Computed values

Pr<sub>2</sub>Ti<sub>3</sub>O<sub>8</sub>Br<sub>2</sub> [Pbcn] by r2SCAN -> formation energy -3.2 eV per atom
Sr8MnHf7N16 [C2/m] by r2SCANh -> largest atomic moment 3.26 μB, magnetisation 0.00 T, lead of parallel spins over the best other order -4 meV per magnetic atom